Computed values

Formula & Space group & Method & Result \\
\hline
Sc(NH3)Cl3 & P-1 & r2SCAN+rVV10 & mean on-site interatomic force constant (IFC) for Sc 189 N/m; mean on-site interatomic force constant (IFC) for N 806 N/m; mean on-site interatomic force constant (IFC) for H 265 N/m; mean on-site interatomic force constant (IFC) for Cl 74 N/m \\
YSc2In3Se6 & C2/m & r2SCAN+rVV10 & mean on-site interatomic force constant (IFC) for Y 124 N/m; mean on-site interatomic force constant (IFC) for Sc 104 N/m; mean on-site interatomic force constant (IFC) for In 21 N/m; mean on-site interatomic force constant (IFC) for Se 82 N/m \\
Sr2MnMoO6 & I4/m & r2SCAN+U & mean on-site interatomic force constant (IFC) for Sr 101 N/m; mean on-site interatomic force constant (IFC) for Mn 289 N/m; mean on-site interatomic force constant (IFC) for Mo 468 N/m; mean on-site interatomic force constant (IFC) for O 172 N/m \\
ScMnGe & P$\bar{6}$2m & r²SCAN & mean on-site interatomic force constant (IFC) for Sc 109 N/m; mean on-site interatomic force constant (IFC) for Mn 111 N/m; mean on-site interatomic force constant (IFC) for Ge 139 N/m \\
Sr$_4$Ru$_4$O$_{11}$ & P1 & r²SCAN & mean on-site interatomic force constant (IFC) for Sr 98 N/m; mean on-site interatomic force constant (IFC) for Ru 377 N/m; mean on-site interatomic force constant (IFC) for O 158 N/m \\
ZrMn$_6$Ge$_6$ & P6/mmm & r²SCAN & mean on-site interatomic force constant (IFC) for Zr 147 N/m; mean on-site interatomic force constant (IFC) for Mn 191 N/m; mean on-site interatomic force constant (IFC) for Ge 140 N/m \\
ZnAl$_2$SeS$_3$ & P1 & r²SCAN & mean on-site interatomic force constant (IFC) for Zn 103 N/m; mean on-site interatomic force constant (IFC) for Al 201 N/m; mean on-site interatomic force constant (IFC) for Se 149 N/m; mean on-site interatomic force constant (IFC) for S 158 N/m \\
perovskite dysprosium orthogallate & - & r²SCAN & mean on-site interatomic force constant (IFC) for Dy 242 N/m; mean on-site interatomic force constant (IFC) for Ga 279 N/m; mean on-site interatomic force constant (IFC) for O 200 N/m \\
Ba2CaCrO6 & Fm-3m & r²SCAN & mean on-site interatomic force constant (IFC) for Ba 84 N/m; mean on-site interatomic force constant (IFC) for Ca 177 N/m; mean on-site interatomic force constant (IFC) for Cr 317 N/m; mean on-site interatomic force constant (IFC) for O 155 N/m \\
Nb5Ge3 & I4/mcm & r²SCAN & mean on-site interatomic force constant (IFC) for Nb 191 N/m; mean on-site interatomic force constant (IFC) for Ge 182 N/m \\
Ba$_8$V$_7$O$_{22}$ & C2/m & r2SCAN+U & mean on-site interatomic force constant (IFC) for Ba 94 N/m; mean on-site interatomic force constant (IFC) for V 525 N/m; mean on-site interatomic force constant (IFC) for O 185 N/m \\
C$_{16}$H$_{12}$FeN$_6$S$_4$ & P2$_1$/c & r2SCAN+rVV10 & mean on-site interatomic force constant (IFC) for Fe 134 N/m; mean on-site interatomic force constant (IFC) for C 788 N/m; mean on-site interatomic force constant (IFC) for N 689 N/m; mean on-site interatomic force constant (IFC) for H 234 N/m; mean on-site interatomic force constant (IFC) for S 222 N/m \\